{"compound": "α-Al2O3", "space_group": "R-3c", "system": "C on O's site next to Zn on Al's site, charge -1, spin 1, about C1 symmetry, nucleus: O with 4 Al at 1.84 to 1.97 Å, 2.71 Å from the atom with the most spin", "method": "HSE", "principal ¹⁷O hyperfine value (smallest in size) [MHz]": -10.3, "principal ¹⁷O hyperfine value (middle in size) [MHz]": -10.5, "principal ¹⁷O hyperfine value (largest in size) [MHz]": -20.0, "core-polarization part of the isotropic ¹⁷O hyperfine coupling [MHz]": 2.24}
{"compound": "m-HfO2", "system": "tin–silicon complex (SnHf–SiHf), charge +1, spin 1/2, about C1 symmetry, nucleus: O with 4 Hf at 2.14 to 2.31 Å, 2.48 Å from the atom with the most spin", "method": "HSE", "principal ¹⁷O hyperfine value (smallest in size) [MHz]": -7.61, "principal ¹⁷O hyperfine value (middle in size) [MHz]": -7.77, "principal ¹⁷O hyperfine value (largest in size) [MHz]": -31.0, "core-polarization part of the isotropic ¹⁷O hyperfine coupling [MHz]": 6.22}